Computed values

formula; system; functional; remark; result
non-crystalline InGaZnO4; "O atom (bonded to 2 Ga and 2 Zn; 2.48 Å from the defect) at interstitial H (charge -1; as H on metal; nearest metals In at 2.1 Å, In at 2.1 Å, Zn at 2.7 Å, Ga at 2.7 Å and In at 2.7 Å)"; HSE06 on r2SCAN geometries; "such values missed their lab check; a learned potential made the glass; usually not the lowest form at this charge"; ¹⁷O QCC (C_Q) -3.49 MHz
a-In–Ga–Zn–O with cation ratio In:Ga:Zn = 1:2:1; "O atom (bonded to 2 Ga and 1 Zn; 3.92 Å from the defect) at an O vacancy holding one H (charge +1; as H on metal; the missing O was bonded to 1 In and 2 Ga; nearest metals Ga at 1.8 Å, In at 1.9 Å, Ga at 2.2 Å, Ga at 3.6 Å and Ga at 3.7 Å)"; r²SCAN; "such values missed their lab check; a learned potential made the glass; includes a lasting rearrangement of the glass"; "¹⁷O QCC (C_Q) 4.07 MHz; electric field gradient asymmetry parameter 0.47"
a-In–Ga–Zn–O with cation ratio In:Ga:Zn = 2:1:1; "O atom (bonded to 2 In, 1 Ga and 1 Zn; 3.06 Å from the defect) at interstitial H (charge -1; as H on metal; nearest metals Zn at 1.5 Å, Ga at 2.1 Å, In at 2.6 Å, In at 3.2 Å and Ga at 3.5 Å)"; r²SCAN; "such values missed their lab check; a learned potential made the glass; usually not the lowest form at this charge"; "¹⁷O QCC (C_Q) -2.41 MHz; electric field gradient asymmetry parameter 0.40"
amorphous gallium zinc oxide with an atomic Ga:Zn ratio of 1:2; "O atom (bonded to 2 Ga and 1 Zn; 3.93 Å from the defect) at interstitial H (charge +1; as a hydroxyl; nearest metals Ga at 2.4 Å, Zn at 2.5 Å, Zn at 2.6 Å, Ga at 2.8 Å and Zn at 3.1 Å)"; LAK on r2SCAN geometries; "such values missed their lab check; a learned potential made the glass"; ¹⁷O QCC (C_Q) 4.60 MHz